First-principles data

compound, symmetry, theory, remark, E_form [eV atom⁻¹]
TiAs2S6, R3, rVV10, -, -0.46
tetragonal BaCaAlAu2, I-4m2, r2SCAN-L, doubtful: it includes the strain energy of another functional's geometry, -0.60
BiAsOS2, Ima2, SevenNet-0 (machine-learned potential), -, -0.39
tetragonal ScAlSi, I41md, SevenNet-l3i5 (machine-learned potential), -, -0.46
orthorhombic YAgS2, P212121, PET-OMat-S (machine-learned potential), -, -1.35
Pb8SSe3Te4, R-3m, r2SCAN meta-GGA, -, -0.59
hexagonal Ba2SrBr6, P-62m, PET-MAD-S 1.6 (machine-learned potential), -, -2.65
rhombohedral CsYSe2, R3m, PET-OMat-S (machine-learned potential), -, -1.73
trigonal Rh3As2, P-3m1, DFT-LDA, -, -0.30
monoclinic Sc2SnSeS3, Cm, HSE06 hybrid DFT, -, -1.60
CsMgRhCl6, P312, r2SCAN+D3(BJ), -, -1.67
hexagonal Zr3C2Si, P63/mmc, vdW-DF2, -, -0.83
monoclinic HfTaPd10, C2/m, vdW-DF-cx, -, -0.54
monoclinic Sc5InN6, P2/m, HSE06 hybrid DFT, -, -1.68
Au2Al2S3Se, C2, SCAN, doubtful: it includes the strain energy of another functional's geometry, -0.72
trigonal ordered Zr0.75Hf0.25Al2, P3m1, r2SCAN+SOC, -, -0.59
Ta3WAs4, C2, PET-OMAD-S (machine-learned potential), -, -0.43
rhombohedral Sc4Ir2Au, R-3m, DFT-LDA, doubtful: it includes the strain energy of another functional's geometry, -0.85
orthorhombic HfZrNi4B4, Cmmm, HSE06 hybrid DFT, -, -0.62
monoclinic HgPb2I4, C2/m, rev-vdW-DF2, -, -0.79
monoclinic NaAsH2, Cm, DFT-LDA, -, -0.24
trigonal La2Pt2SbP, P3m1, HSE06 hybrid DFT, doubtful: it includes the strain energy of another functional's geometry, -1.45
Sn7Ge3PbSi, P3m1, LAK, doubtful: it includes the strain energy of another functional's geometry, 0.14
orthorhombic HfTiCN, Pmma, PET-MAD-S 1.6 (machine-learned potential), -, -1.35
rhombohedral NaNbS3, R-3, HSE06 hybrid DFT, -, -1.09
monoclinic CsKAgSb, P21/m, r2SCAN+D3(BJ)-ATM, doubtful: it includes the strain energy of another functional's geometry, -0.50
tetragonal Hf2MoIn, P4/mmm, RPA@r2SCAN, -, -0.22
PN2F5, Immm, HSE06+D3(BJ), -, -1.95
monoclinic Ca6SeTe5, C2/m, AM05, doubtful: it includes the strain energy of another functional's geometry, -1.67
tetragonal Ca2LaAlN, P4/mmm, PET-MAD-S 1.6 (machine-learned potential), -, -0.79
tetragonal In2SeI4, I4/mmm, DFT (PBEsol), -, -0.39
tetragonal PbGaAlS4, P4/nbm, vdW-DF3-opt1, -, -0.92